Calculated properties

## clean Si(001)-2x1, As top layer, reaction S (adatom) + As (top layer) → S (top layer) + As (adatom) (incorporation of an adatom), 2.36 nm² simulation cell
RPBE//r2SCAN+rVV10 results
remark: not checked against measurements; includes a rearrangement of the surface
ΔE$_{inc}$ (negative if favourable): 0.55 eV